TaN(100) (cubic, clean, distorted), Cl atom (bonded to B) of intact adsorbed BCl3, surface coverage 0.65 nm⁻² by r²SCAN on r²SCAN+rVV10 geometries (remark: the thin slab distorts; the surface is metastable, as it has a lower form; a bond of the surface opens) -> Bader charge on Cl in the ground state -0.73 e, Bader charge on Cl in the core-hole state, including the charge of the hole -0.04 e, Bader electrons gained by the adsorbate upon core-hole creation (overestimates the charge transfer) 0.35